Calculated properties

FeZrBr₆ (C2/m), Cr_Fe, 1 out of 4 by r²SCAN+rVV10 (remark: doubtful: it includes the strain energy of another functional's geometry) → substitution energy -0.34 eV
vanadium (Im3̄m), Pd_V, 1 out of 32 by rVV10 (remark: doubtful: it includes the strain energy of another functional's geometry) → substitution energy -0.73 eV
MgCu2 (P63/mmc), Mn substituting for Mg, 1 in 12 by DFT-HSE06 → substitution energy 0.31 eV
Hf₅Si₃ (P6₃/mcm), Ru_Si, 1 out of 12 by DFT-r2SCAN → substitution energy 1.60 eV
1T-titanium(IV) sulfide, La_Ti, 1 out of 9 by r²SCAN+rVV10 → substitution energy 0.67 eV
tellurium (P3₁21), Sn_Te, 1 out of 27 by PBEsol+D3(BJ) (remark: doubtful: it includes the strain energy of another functional's geometry) → substitution energy -0.80 eV
BaI₂O₆ (C2/c), Cs_Ba, 1 out of 4 by DFT-PBEsol → substitution energy 5.34 eV
GaAl2BP4 (Amm2), Pb substituting for Al, 1 in 8 by DFT-r2SCAN → substitution energy 2.98 eV
Mg₃Ga (R3̄m), Si_Ga (site 1 of 2), 1 out of 8 by PET-OMat-S (machine-learned potential) → substitution energy 0.39 eV
copper germanium sulfide (Imm2), Sn_Ge, 1 out of 5 by MACE-MPA-0 (machine-learned potential) → substitution energy 0.00 eV
magnesium metagermanate ilmenite, Ni_Mg, 1 out of 8 by WC (remark: doubtful: it includes the strain energy of another functional's geometry) → substitution energy 4.60 eV
MoRuCoSi₃ (R3m), Mn_Mo (4-fold site), 1 out of 6 by DFT-PBEsol → substitution energy -0.16 eV
Zr₂Pd₄ZnAl (P3̄m1), Co_Pd (next to 4 Pd, 3 Zn and 4 Zr), 1 out of 16 by r²SCAN+rVV10 → substitution energy 1.24 eV
Sr3Al3Ge2SbO14 (P321), Ag substituting for Sr, 1 in 6 by DFT-HSE06 (remark: doubtful: it includes the strain energy of another functional's geometry) → substitution energy 8.49 eV
A15 Nb₃Te, Mn_Nb, 1 out of 24 by DFT-PBEsol → substitution energy 1.18 eV
nevskite (bismuth monoselenide), Cd_Bi (site 2 of 3), 1 out of 18 by r²SCAN+D3(BJ) (remark: doubtful) → substitution energy -0.44 eV